Simulation summary

## ferroelectric orthorhombic HfO₂, Y–Y defect pair (Y_Hf–Y_Hf), in its lowest form at each charge
DD-r2SCAN results
remark: not checked against measurements
relaxation volume (charge 0): 18.3 Å³
slope of the formation energy with tensile biaxial strain in the (001) plane (charge 0): -335 meV/%
slope of the formation energy with tensile strain under uniaxial stress along [100] (charge 0): -59 meV/%

## 4H-SiC (P6₃mc), defect pair of a vanadium dopant on a Si site and a P dopant on a Si site, in its lowest form at each charge
HSE results
remark: the pair may not be bound; not checked against measurements
relaxation volume (charge +2, Fermi level at the valence band top): -0.6 Å³
relaxation volume (charge +2, Fermi level at the conduction band bottom): 0.2 Å³
slope of the formation energy with tensile biaxial strain in the (001) plane (charge +2, Fermi level at the valence band top): -89 meV/%
slope of the formation energy with tensile strain under uniaxial stress along [100] (charge +2, Fermi level at the valence band top, minimum over orientations): -51 meV/%
slope of the formation energy with tensile strain under uniaxial stress along [100] (charge +2, Fermi level at the valence band top, maximum over orientations): -23 meV/%

## θ-Al₂O₃, Zn interstitial (Znᵢ), in the lowest form on its migration path
HSE results
remark: a rival form or path lies close; not checked against measurements
relaxation volume (charge 0): 17.6 Å³

## GaAs, Os dopant on a Ga site (Os_Ga), in its lowest form at each charge
DD-r2SCAN results
relaxation volume (charge 0): -2.1 Å³
slope of the formation energy with tensile biaxial strain in the (001) plane (charge 0, minimum over orientations): -23 meV/%
slope of the formation energy with tensile biaxial strain in the (001) plane (charge 0, maximum over orientations): 29 meV/%
slope of the formation energy with tensile strain under uniaxial stress along [110] (charge 0, minimum over orientations): -42 meV/%
slope of the formation energy with tensile strain under uniaxial stress along [110] (charge 0, maximum over orientations): 19 meV/%